Within PET-MAD-S 1.6 (machine-learned potential), Na2AgCuI4 (P-42m) (remark: doubtful: the cell and its end members may not have kept one structure) is found to have an energy relative to the composition-weighted average of Na<sub>3</sub>CuI<sub>4</sub> and Ag<sub>3</sub>CuI<sub>4</sub> in their P-43m forms of 6.577 meV/atom.

Within PET-MAD-S 1.6 (machine-learned potential), Ag<sub>2</sub>CuI<sub>4</sub>Na (P-42m) (remark: doubtful: the cell and its end members may not have kept one structure) is found to have an energy relative to the composition-weighted average of Na<sub>3</sub>CuI<sub>4</sub> and Ag<sub>3</sub>CuI<sub>4</sub> in their P-43m forms of 7.493 meV/atom.